Calculated properties

formula; space group; system; theory; remark; result
Ti2HfN2(010) surface; Immm, orthorhombic; slab thickness = 8.2 Å; r2SCAN+SOC; -; vacuum work function 3.1 eV
Fe6Co4PtNi; Amm2; Al substituting for Co (next to 5 Co, 8 Fe and 1 Ni), 1 in 12; DFT (r2SCAN); -; "D(E) averaged from about 0.4 eV below to about 0.4 eV above E_F 0.650 states/eV per atom; spin polarisation in the vicinity of the Fermi level -58.18 %; total magnetic moment per cell 73.88 μB; largest atomic spin magnetic moment 2.976 μB"
Zn4NiCo11C2; I4mm, tetragonal; -; SevenNet-0 (machine-learned potential); -; bulk elastic modulus 189 GPa
NbZr4C2N3; R3m, rhombohedral; Sn(Zr) defect (site 2 of 4), Sn doping level: 25%; DFT (r2SCAN); -; D(E) averaged from about 0.4 eV below to about 0.4 eV above E_F 0.197 states/eV per atom
Ni3Y2B6(010) surface; Cmmm, orthorhombic; slab thickness = 12.9 Å; DFT (LDA); -; vacuum work function 3.4 eV
GaTi2C; R3m, rhombohedral; Si(C) defect, on 1 of 7 sublattice sites; PET-OMAD-S (machine-learned potential); -; substitution energy E_sub 3.1 eV
Rh4ZrMg2Ge; P4/mmm, tetragonal; -; DFT-PBEsol; -; D(E) averaged from about 0.4 eV below to about 0.4 eV above E_F 0.292 states/eV per atom
Co2Ni3Al2; C2/m; (100) surface, 11.2 Å film; hybrid DFT (HSE06); doubtful: the cells may be in different spin or electronic states, so their differences needn't come from the stated change; largest atomic spin magnetic moment 2.112 μB
Mg3Zn4Se7; R3m; As substituting for Se (site 7 of 7), 1 in 21; r2SCAN+D4; -; "total magnetic moment per cell 1 μB; largest atomic spin magnetic moment 0.419 μB"
CuYMgP2(11-20) surface; P3m1, trigonal; slab thickness = 12.0 Å; hybrid DFT (HSE06); -; theoretical minimum direct energy gap 1.718 eV
4M-YSeF; -; P(Se) defect (site 4 of 4), on 1 of 16 sublattice sites; hybrid DFT (HSE06); doubtful: it includes the strain energy of another functional's geometry; substitution energy E_sub 3.3 eV
FeMn3BC3; Pm, monoclinic; -; DFT (LDA); -; "D(E) averaged from about 0.4 eV below to about 0.4 eV above E_F 0.707 states/eV per atom; spin polarisation in the vicinity of the Fermi level -0.03 %; largest atomic spin magnetic moment 2.058 μB"
CrZnSnSe4; Imma, orthorhombic; Au(Sn) defect, on 1 of 4 sublattice sites; r2SCAN+rVV10; doubtful: it includes the strain energy of another functional's geometry; substitution energy E_sub 1.2 eV
TiPrGe(100) surface; P4/nmm, tetragonal; slab thickness = 4.0 Å; SevenNet-l3i5 (machine-learned potential); -; surface energy σ 1.1 J m⁻²
Zn5Sc4Ca; P4/mmm, tetragonal; -; DFT-PBEsol; -; D(E) averaged from about 0.2 eV below to about 0.2 eV above E_F 0.830 states/eV per atom
MnCaSb2(101) surface; P4/nmm, tetragonal; slab thickness = 7.9 Å; DFT-PBEsol; not the ground state; surface energy σ 0.6 J m⁻²
Au3Cu; Pmmn; -; TASK; -; D(E) averaged from about 0.2 eV below to about 0.2 eV above E_F 0.272 states/eV per atom
GaIr3Sc2(10-10) surface; P-3m1, trigonal; slab thickness = 11.5 Å; DFT (r2SCAN); -; surface energy σ 2.3 J m⁻²
PbHgSr; Cmc2_1, orthorhombic; -; r2SCAN+SOC; -; D(E) averaged from about 0.4 eV below to about 0.4 eV above E_F 0.234 states/eV per atom
γ-Li3PS4; -; Br(S) defect (site 2 of 3), on 1 of 16 sublattice sites; DFT (r2SCAN); -; "total magnetic moment per cell 1 μB; largest atomic spin magnetic moment 0.278 μB"
ZnIr3(100) surface; Imm2, orthorhombic; slab thickness = 4.1 Å; DFT (LDA); -; vacuum work function 4.7 eV
AuV8; I4/mmm, tetragonal; -; r2SCAN+D3(BJ)-ATM; -; D(E) averaged from about 0.2 eV below to about 0.2 eV above E_F 0.947 states/eV per atom
Ca3Pd2Au7; C2/m; (100) surface, 4.5 Å film; r2SCAN+SOC; doubtful; vacuum work function 3.9 eV
Ca2SiO4; C2/c; (010) surface, 11.0 Å film; hybrid DFT (HSE06); -; electron affinity (EA) 2.2 eV